We ran r²SCAN on NbAlB (space group Cmcm) and found that its free-carrier plasma frequency is 4.75 eV, its root mean square (RMS) electron velocity on the Fermi surface is 5.35 ×10⁵ m/s, its ρ0λ product is 12.6 ×10⁻¹⁶ Ω m², its lowest free-carrier plasma energy is 2.60 eV, its largest intraband plasma frequency is 5.84 eV and its resistivity × MFP along the best axis is 9.19 ×10⁻¹⁶ Ω m².
When Rh2VGe (space group I4/mmm) is calculated with r²SCAN, the free-carrier plasma frequency is 3.23 eV, the root mean square (RMS) electron velocity on the Fermi surface is 3.84 ×10⁵ m/s, the ρ0λ product is 20.9 ×10⁻¹⁶ Ω m², the lowest free-carrier plasma energy is 2.20 eV, the largest intraband plasma frequency is 4.65 eV and the resistivity × MFP along the best axis is 12.0 ×10⁻¹⁶ Ω m².